Simulation summary

r2SCANh run on HgGaO2 (C2/m, monoclinic) finished: formation energy = -1.26 eV/atom
DFT (r2SCAN) run on BaFe3CuAs3 (Pccm, orthorhombic) finished: formation energy = -0.40 eV/atom
PBE0 run on Tl2OsO6 (P4_2/mnm, tetragonal) finished: formation energy = -0.68 eV/atom
DFT (r2SCAN) run on Ti3TcRh2 (P4/mmm, tetragonal) finished: formation energy = -0.81 eV/atom